Calculated properties

According to PBE0-D4//rev-vdW-DF2, solid Ti(C5H4tBu)2Cl2 (molecular crystal, space group P212121, 4 formula units per primitive cell) (remark: the same calculation in rev-vdW-DF2 missed its lab check on differences between like compounds) has a vibrationless sublimation energy Δ_subE at 0 K of 124.2 kJ/mol, a subl. enthalpy (298 K) of 119.2 kJ/mol and a D4 dispersion contribution to the static sublimation energy of 117.7 kJ/mol. At the PBEsol ΔSCF on r2SCAN+rVV10 geometries level, a C atom (bonded to O and 2 C; one of 2 alike) of intact adsorbed acetylacetone (enol) on (110) surface of molybdenum with a 2×1 superstructure of oxygen in threefold hollows at half-monolayer coverage (adsorbate coverage of 0.89 per nm²) (remark: not checked against measurements; at best metastable, as a reacted form is lower) shows a core-level C 1s binding-energy shift (relative to C bonded to O and 2 C in gaseous Hacac, C-O 1.25 Å, C-C 1.43 to 1.50 Å, after adding the adsorbate-free surface's work function) of -1.72 eV. According to r2SCAN+rVV10, a slab model of the tetragonal HfO₂ (110) surface (P42/nmc, free-standing, 2 cation layers) (planes indexed in a 3.6 Å × 3.6 Å × 5.2 Å cell, no surface passivation, after in-plane cell relaxation, using pre-relaxation areas) (remark: not checked against measurements; the film left that phase as it relaxed, and what it became depends on the search) has a cation sublattice layer spacing L1–L2 (L1 at the surface, both faces averaged) of 2.390 Å. At the HISS + transition-state theory with r2SCAN prefactors level, an O vacancy in amorphous In-Zn oxide (In:Zn = 1:2) (mean over sites) (remark: a learned potential made the glass; not checked against measurements) shows a log10 vacancy hopping rate [s⁻¹], lowest-E_a jump, charge +2, 100 °C of 5.7, a log10 vacancy hopping rate [s⁻¹], lowest-E_a jump, charge +2, 250 °C of 7.9 and a log10 vacancy hopping rate [s⁻¹], lowest-E_a jump, charge +2, 400 °C of 9.0. According to HSE06 on r2SCAN geometries, an In atom (bonded to 6 O; 3.77 Å from the defect) at interstitial H (charge -1; as a hydroxyl; nearest metals In at 2.6 Å, In at 2.7 Å, In at 2.8 Å, Zn at 3.2 Å and In at 3.2 Å) in amorphous phase of In-Ga-Zn-O with 4:1:1 cation stoichiometry (remark: such values missed their lab check, which had only other elements; a learned potential made the glass; it may ionize in a larger cell; metals trap two of the electrons, and in HSE06 such forms are almost never as stable as charge +1) has a C_Q (e²qQ/h) of ¹¹⁵In of -166 MHz. According to DFT (PBEsol), diffusion of the pair of substitutional P and a vacancy on Ni sites along the coincidence interface of NiAl(110) with Si-terminated 3C-SiC(111) (matched at 10:14 surface cells, rotated by 10.9°, SiC strained by 1.4% and -0.6%) (remark: the same calculation in r2SCAN missed its lab check; an idealized interface) has a diffusion barrier along [001] of 3.00 eV. At the r2SCAN meta-GGA level, orthorhombic antipolar Hf₀.₅Zr₀.₅O₂ (space group No. 61, Pbca) containing barium on 6.25% and niobium on 12.5% of its cation sites (fully relaxed, single Hf₁₃Zr₁₃Nb₄Ba₂O₆₄ SQS) (remark: not checked against measurements) shows an energy difference from the polar Pca2_1 phase, E − E(Pca2_1) of -16.0 meV per formula unit. According to DFT (PBEsol), the band of the C-C stretch of CH bonded to two C and Hf (mixed with the rock of CH3 bonded to N; the lower in wavenumber of 2 such; one mode per cell) at the reacting site after the step HfCp(NMe2)3 → Hf(C5H5)(NMe2)2* + NMe2* on clean p(2×2)-reconstructed Si(100) surface with asymmetric dimers (slab model with a cell area of 1.2 nm²) (remark: the product may have lower forms) has a d_avg of the bonds involved in the stretching mode of 1.420 Å. At the transition-state theory with Eckart tunneling on r2SCAN-D4//ωB97X-D3(BJ) level, the gas-phase reaction Al(C₂H₅)₂F + HF → Al(C₂H₅)F₂ + C₂H₆ (remark: the same calculation in ωB97M-V missed its lab check on rates; overstated, as the saddle lies below the reactants) shows a log10(k_∞/cm³ molecule⁻¹ s⁻¹) at 100 °C of -9.4, a log10(k_∞/cm³ molecule⁻¹ s⁻¹) at 200 °C of -9.8, a log10(k_∞/cm³ molecule⁻¹ s⁻¹) at 300 °C of -10.3 and a log10(k_∞/cm³ molecule⁻¹ s⁻¹) at 400 °C of -10.6. According to HSE06 hybrid DFT, Hf₀.₅Zr₀.₅O₂:(Sc,H) in the polar Pca2₁ phase, 3.12% cation-site Sc and 1.56% anion-site H (fully relaxed, single Zr₁₆Hf₁₅ScO₆₃H SQS) (remark: not checked against measurements) has a calculated band gap (counting any defect levels) of 5.67 eV. At the r2SCAN+rVV10 level, B3-type AlN with cation-site occupancies of 12.5% Ga and 12.5% Lu (fully relaxed, single Al₃₆Ga₆Lu₆N₄₈ SQS) (remark: not checked against measurements) shows an a-axis length of 4.471 Å. At the PBE0-D3(BJ)//ωB97X-D3(BJ) level, the reactant complex of the gas-phase protolysis MoH2Cp2 + HBr → MoHCp2Br + H2 (S = 0) (remark: not checked against measurements) shows a H(298 K) − ΣH(free reactants, 298 K) of -40.3 kJ/mol.